Crystal  Symmetry  System  Method  Remark  Result
α-Al₂O₃(1-102) (hydroxylated, terminal OH: 4.1 nm⁻², bridging OH: 4.1 nm⁻²)  -  band of the O-H stretch of hydrogen-bonded OH bonded to three Al (5 modes per cell), cell area 1.2 nm²  r2SCAN+rVV10  such values missed their lab check in r2SCAN+rVV10  harmonic frequency ω of the band's lowest-frequency mode 2855 cm⁻¹; upper end of the band's harmonic frequency range 2866 cm⁻¹
(101)-oriented hafnium monosilicide surface  Pnma, orthorhombic  outer planes as cut: Hf/HfSi/Si/Si at depths of 0.0/1.1/1.5/2.3 Å, axes: 6.9 × 3.8 × 5.2 Å  optB88-vdW//rev-vdW-DF2  not checked against measurements  workfunction 3.5 eV
the reaction CH3C(C)C(CH)CH2* + O* → CH3C(C)C(C)CH2* + OH* on Ru(10-15)  -  -  rev-vdW-DF2  not checked against measurements  ΔE_rxn (species adsorbed separately) -0.43 eV
3C-SiC (F-43m) with In on 1.56% of the C sites (7.6×10²⁰ cm⁻³)  -  periodic array of neutral dopants, at the undoped r2SCAN lattice, no spin-orbit coupling  TASK on r2SCAN geometries  not checked against measurements  calculated mean energy of the lowest majority-spin impurity band in the gap (above the valence band edge) 1.26 eV; calculated bottom of the lowest majority-spin impurity band in the gap (above the valence band edge) 1.09 eV; calculated top of the lowest majority-spin impurity band in the gap (above the valence band edge) 1.77 eV; occupation of the lowest in-gap majority-spin impurity band 100 %; share on In of the lowest majority-spin impurity band in the gap 32 %; share on In's neighbors of the lowest majority-spin impurity band in the gap 26 %